{"formula": "monoclinic Hg5MgSe2Te4", "sg": "Cm", "case": "at a pressure of 2 GPa", "xc": "r2SCAN+rVV10", "atomic volume [Å³/atom]": 31.1}
{"formula": "RbNaH2I4", "sg": "I222", "xc": "DFT-LDA", "formation energy per atom [eV/atom]": -0.98}
{"formula": "tetragonal BrCs2F5KMo", "sg": "I4mm", "case": "biaxially strained by +3% in the (001) plane", "xc": "r2SCAN meta-GGA", "frequency of the lowest Γ-point optical mode (negative values denote imaginary frequencies) [cm^-1]": 44.05}
{"formula": "Zn2BiSbO6", "sg": "R-3", "xc": "HSE06 hybrid DFT", "computed energy gap [eV]": 3.46}
{"formula": "tetragonal Al4HfIr5", "sg": "P4/mmm", "xc": "r2SCAN meta-GGA", "atomic volume [Å³/atom]": 14.2}
{"formula": "cubic PdSn2", "sg": "Fm-3m", "xc": "MACE-MPA-0 (machine-learned potential)", "remark": "without LO-TO splitting", "maximum zone-center phonon frequency (no LO-TO splitting) [cm^-1]": 118}
{"formula": "α-Ta", "case": "under uniaxial strain of +1.2% in the [111] direction", "xc": "DFT (PBEsol)", "computed energy gap [eV]": 0.00, "expt.": "unstrained Ta (Im-3m): band gap 0 eV (a metal, no gap)"}
{"formula": "rhombohedral B3InP4", "sg": "R3m", "case": "at a pressure of 10 GPa", "xc": "DFT (PBEsol)", "remark": "without LO-TO splitting", "maximum zone-center phonon frequency (no LO-TO splitting) [cm^-1]": 862}